{"formula": "amorphous SiO2 with 4.1 OH per nm²", "case": "reaction O-H* + HfCl4 → O-HfCl3* + HCl at a full inhibitor layer of butanoic acid (bound by nPrCOOH + OH* → C4H7O2* + H2O; 3.4 per nm²), 1.45 nm² cell, gas at 10 Pa", "xc": "transition-state theory on r2SCAN+rVV10", "remark": "not checked against measurements; from a constrained structure, not a true saddle; one patch of a glass that a learned potential made; the slab has a lower form; with estimated vibrations", "log10 of the prefactor of the reaction from the adsorbed state in s⁻¹ at 250 °C": 13.1, "decadic logarithm of the rate coefficient in s⁻¹ for reaction out of the adsorbed state at 250 °C": -5.9}